Simulation summary

Task: estimate the hybrid DFT (HSE06) result for In3AlN2SbP [Cm] (remark: doubtful: it includes the strain energy of another functional's geometry).
Answer: energy of mixing from In3AlN2P2 and In3AlN2Sb2 in the Cm structure 25.60 meV/atom

Q: What does DFT-PBEsol give for RuPtNiAl3 [P4mm]?
A: The density of states within about 0.2 eV of the Fermi level is 0.296 states/eV per atom, the shear modulus (Hill average) is 89.97 GPa, the Young's modulus (Hill average) is 234.3 GPa, the elastic constant C11 is 268.0 GPa, the elastic constant C12 is 181.2 GPa and the elastic constant C13 is 131.7 GPa.

Task: estimate the mTASK result for HfNb3O6 [R-3].
Answer: hole mass (harmonic mean over directions) 2.904 m_e

Task: estimate the DFT (r2SCAN) result for ordered Ga0.25Al0.75N [P-43m] (at p = 20 GPa).
Answer: lowest optical phonon at the zone centre (negative if imaginary) 264.1 cm⁻¹, mean lattice thermal conductivity at 300 K 187.7 W/(m K) and mean lattice thermal conductivity at 300 K with a single isotope of each element 201.9 W/(m K)

Task: estimate the WC result for CsRb2As [Fm-3m] (with the lattice vectors of CsK2As).
Answer: theoretical smallest direct gap 1.081 eV

Q: What does WC give for TaRu3 [Pm-3m]?
A: The volume is 14.4 Å³/atom.

Q: What does hybrid DFT (HSE06) give for Pt7Cu [Fm-3m] (remark: doubtful)?
A: The density of states within about 0.2 eV of the Fermi level is 0.782 states/eV per atom.

Q: What does r2SCAN+rVV10 give for La3YAs4 [Cmmm]?
A: The density of states within about 0.2 eV of the Fermi level is 0.047 states/eV per atom.

Task: estimate the r2SCAN+rVV10 result for Mo2Ru3Ni [P3m1] (+2.25% shear strain between [11-20] and [1-100]).
Answer: density of states within about 0.2 eV of the Fermi level 1.002 states/eV per atom, energy relative to the unstrained cell 1.874 meV/atom and shear stress 2.021 GPa

Task: estimate the SG4 result for Ta2MoZn [P4/mmm] (remark: doubtful).
Answer: mean Fermi velocity 3.858 10⁵ m/s

Q: What does DFT (r2SCAN) give for HgZnSSe [R3m] (-1% biaxial strain in the (0001) plane)?
A: The strain normal to the (0001) plane is 0.763 %.

Task: estimate the DFT (r2SCAN) result for CuSc4C2S [P-6m2].
Answer: energy of formation -0.99 eV/atom

Task: estimate the DFT-PBEsol result for TiTa2Mo [F-43m].
Answer: elastic constant C44 49.14 GPa, Drude plasma energy (mean over directions) 7.782 eV, resistivity times mean free path, ρλ (mean over directions) 4.448 10⁻¹⁶ Ω m², Poisson's ratio (Hill average) 0.379, longitudinal speed of sound in a polycrystal 4.576 km/s and transverse speed of sound in a polycrystal 2.022 km/s

Q: What does EAM (force field) give for WPt5 [P2/m]?
A: The volume is 15.5 Å³/atom.

Q: What does DFT-PBEsol give for NaInS2 [C2]?
A: The mean electron mass is 0.20 m_e.

Task: estimate the DFT-PBEsol result for In2NiCu [P4/mmm].
Answer: energy of formation -0.01 eV/atom